| Formula | Space group | System | Functional | Remark | Result |
|---|---|---|---|---|---|
| V2ScYO8 | I-4, #82 | - | GW (G0W0@r2SCAN) | - | calculated band gap 4.26 eV |
| Pd4YMg | F-43m, #216 | - | DFT-HSE06 | without LO-TO splitting | top optical phonon 289 cm⁻¹ |
| CoC2N2S2 | P-1, #2 | - | r2SCAN+rVV10 | - | net moment 0.00 μB per atom |
| BaLaCu4 | P6/mmm | on the lattice of BaLaZn4 | DFT-HSE06 | - | lowest optical phonon at the zone centre (negative if imaginary) 36.58 cm⁻¹ |
| WMo2S5Se | P3m1 | - | DFT-PBEsol | - | mean electron mass 0.62 electron masses |
| montroydite (mercury(II) oxide) | Pnma, #62 | - | r2SCAN+D3(BJ) | doubtful | mean distance to the nearest neighbour 2.032 Å |
| potassium hexahydridosilicate | P-3m1, #164 | - | DFT (LDA) | - | calculated band gap 1.40 eV |
| BiCa | P63/mmc, #194 | +1.6% biaxial strain in the (0001) plane, other dimensions held | r2SCAN+SOC | doubtful | energy relative to the unstrained cell 4.589 meV/atom |